Te-I, (0001) face, slab thickness = 4.0 Å
functional: GGA-PBEsol
remark: doubtful
electron work function: 4.1 eV
experiment: Te (P3121): work function = 4.7 eV (contact potential)